Calculated properties

Compound	Symmetry	Method	Site moments (Rh) [μB]	Site moments (Ti) [μB]	Site moments (Ru) [μB]
rhodium titanium ruthenium selenide RhTiRuSe4	Cm	r2SCAN meta-GGA	0.06	0.19	0.07